Computed values

Within r²SCAN, the MgNi2In(10-10) surface in P6_3/mmc (d_slab = 11.1 Å) is found to have a DOS within ~0.2 eV of EF of 0.689 states/eV per atom.
A neutral missing P atom (v(P)) in La3NPBi in P2_1/m (24 atoms per supercell) was studied in r²SCAN, where its DOS within ~0.4 eV of EF equals 0.370 states/eV per atom.